{"formula": "extra S atom at an in-layer interstitial site of free-standing ML 2H-MoS₂ at 2% compressive biaxial strain", "xc": "r2SCAN+rVV10+SOC", "remark": "the same atoms are lower as another defect; such values missed their lab check", "trap level Et − Ev (2+/+) [eV]": -0.52, "trap depth Ec − Et (2+/+) [eV]": 2.44, "ε(+2/+1) − E_vac [eV]": -6.55, "trap level Et − Ev (+/0) [eV]": 0.59, "trap depth Ec − Et (+/0) [eV]": 1.33, "ε(+1/0) − E_vac [eV]": -5.44}
{"formula": "clean m-ZrO₂(1̄11)", "case": "ligand transfer O* + SOCl2 → O-SOCl* + Cl*, which hands Cl to a top Zr atom (originally bonded to 6 O), 1.33 nm² supercell", "xc": "transition-state theory on rev-vdW-DF2//r2SCAN+rVV10", "remark": "not checked against measurements; the ligand ends on another atom", "log10 of the first-order rate constant in s⁻¹ for reaction of the adsorbed reactant at 150 °C": 11.6, "log10 of the first-order rate constant in s⁻¹ for reaction of the adsorbed reactant at 250 °C": 11.8, "log10 of the first-order rate constant in s⁻¹ for reaction of the adsorbed reactant at 350 °C": 11.9}
{"formula": "amorphous ZrF4", "case": "reaction Zr(hfac)* + F* + Hhfac(g) → Zr(hfac)2* + HF(g) at a top Zr atom (originally bonded to 6 F), 1.39 nm² cell", "xc": "HSE06-D3(BJ)//r2SCAN+rVV10", "remark": "not checked against measurements; crowded by its periodic images; one site of one small amorphous model", "ligand-uptake reaction energy [eV]": -0.28}
{"formula": "rutile-type TiO₂", "case": "(110) film clamped to the lattice of MoO2, space group Imma", "xc": "HSE06 on r2SCAN+rVV10 geometries", "remark": "not checked against measurements", "calculated band gap [eV]": 3.60}
{"formula": "Li (single atom) / free-standing pristine 1L 1H-WS₂", "case": "at its adsorption site", "xc": "r2SCAN+rVV10", "remark": "this method missed its lab check", "magnitude of z relative to the sheet midplane [angstrom]": 3.04}
{"formula": "gas-phase dissociation GaMe(OSiH3) → GaMe + SiH3O", "xc": "PBE0-D3(BJ)//ωB97X-D3(BJ)", "remark": "not checked against measurements", "ΔE_diss(0 K) [eV]": 3.09}
{"formula": "bare (0001) face of ruthenium", "case": "HfCl4 adsorbed on a full inhibitor layer of isopropanol (bound by iPrOH → C3H7O* + ½ H2; 3.8 per nm²), less one molecule per cell,, supercell area 1.57 nm², p_gas = 10 Pa", "xc": "transition-state theory on optB88-vdW//r2SCAN+rVV10", "remark": "not checked against measurements; the inhibitors move aside, over an unknown barrier; with estimated vibrations", "log10 of the equilibrium fractional coverage of the molecular (non-dissociated) precursor state at 250 °C, ignoring its reactions": 0.0}
{"formula": "diamond cubic silicon", "sg": "Fd3̄m", "case": "B–vacancy pair moving on the Si sublattice, path: the lowest for long-range travel, charge -1", "xc": "HSE06", "remark": "a rival form or path lies close; the same calculation in r2SCAN missed its lab check", "lowest principal value of the elastic dipole difference, saddle point minus orientation-averaged ground state (positive = expansive) [eV]": -21.5, "ΔP2 (ΔP1 ≤ ΔP2 ≤ ΔP3), principal values of the saddle-point elastic dipole minus the orientation-averaged ground-state dipole, positive = expansive [eV]": -5.1, "maximum eigenvalue of the elastic dipole difference P_saddle − ⟨Pgs⟩, with ⟨ ⟩ the average over orientations (positive = expansive) [eV]": 5.3}
{"formula": "reaction of SiH₂Cl₂ with CH₃OH to form SiH₂ClOCH₃ and HCl in the gas phase", "xc": "PW6B95-D3(BJ)//ωB97X-D3(BJ)", "heat of reaction ΔH at 298 K [kJ mol⁻¹]": -13.6}
{"formula": "surface monovacancy on (111)-oriented bcc W", "case": "larger simulation cell, 135 sites, ideal bulk termination", "xc": "RPBE", "remark": "not checked against measurements; this ideal face wouldn't be stable in equilibrium", "ΔEf (bulk reference) [eV]": 0.64}
{"formula": "Hf-site Fe in free-standing 1T-HfS₂ single layer", "xc": "rev-vdW-DF2", "remark": "such values missed their lab check", "trap level Et − Ev (2+/+) [eV]": -1.01, "trap depth Ec − Et (2+/+) [eV]": 2.23, "ε(+2/+1) − E_vac [eV]": -7.53, "trap level Et − Ev (+/0) [eV]": -0.09, "trap depth Ec − Et (+/0) [eV]": 1.32, "ε(+1/0) − E_vac [eV]": -6.61}
{"formula": "In-Ga-Zn oxide (amorphous, 4:2:3 metal atomic ratio)", "case": "O atom (bonded to 2 In and 2 Zn; to 3 In and 1 Zn without the defect; 2.19 Å from the defect) at an O vacancy (charge +2; the missing O was bonded to 1 In, 1 Ga and 1 Zn; nearest metals Zn at 2.2 Å, In at 2.2 Å, Ga at 2.3 Å, Zn at 3.3 Å and In at 3.4 Å)", "xc": "r2SCAN", "remark": "such values missed their lab check; a learned potential made the glass", "NQCC C_Q for ¹⁷O [MHz]": -3.38, "asymmetry ηQ of the quadrupole coupling tensor": 0.79}
{"formula": "Bi_5 adsorbed on a 2D h-BN monolayer", "case": "most stable 3D or vertical isomer", "xc": "r2SCAN+rVV10", "shortest Bi-Bi bond length in the cluster [angstrom]": 2.96, "d_min(B_surf) [angstrom]": 3.57, "sum of the Bader charges of the cluster atoms [e]": 0.07, "net spin magnetization of the cluster by Hirshfeld partitioning [μ_B]": 0.9, "cluster/support interaction energy with the isolated cluster kept at its adsorbed geometry (positive for attraction) [eV]": 0.63}
{"formula": "titanium-doped ZrO₂, monoclinic P21/c polymorph, 6.25% cation-site doping", "case": "Zr₃₀Ti₂O₆₄ SQS supercell, one configuration, matched to the polar phase's (001) plane at -2% biaxial strain, own lowest-energy orientation", "xc": "r2SCAN+rVV10", "effective coordination number around Ti": 5.8, "average bond length lav of Ti [angstrom]": 2.000, "effective coordination number around Zr": 6.7, "average bond length lav of Zr [angstrom]": 2.122, "effective coordination number around O": 3.4, "average bond length lav of O [angstrom]": 2.113}
{"formula": "aqueous half-reaction [Ru(OH)5(H2O)]⁻ + H⁺ + e⁻ ⇌ [Ru(OH)4(H2O)2]⁻", "xc": "PBE0-D3(BJ)/SMD//B3LYP-D4 with no outer waters", "remark": "the same calculation in ωB97M-V/SMD missed its lab check; the method's mean absolute error on like measurements is 0.38 V", "standard reduction potential on the SHE scale [V]": 0.23}
{"formula": "freestanding Hf₀.₅Zr₀.₅O₂ membrane with (010) faces and 6 cation layers, derived from the monoclinic P21/c polymorph", "case": "alternating Hf and Zr planes, bare surfaces", "xc": "r2SCAN+rVV10", "remark": "not checked against measurements", "cation Bader charge averaged over cation layer 1 on both sides (layer 1 = outermost) [e]": 2.62, "cation Bader charge averaged over cation layer 2 on both sides (layer 1 = outermost) [e]": 2.65, "cation Bader charge averaged over cation layer 3 on both sides (layer 1 = outermost) [e]": 2.66}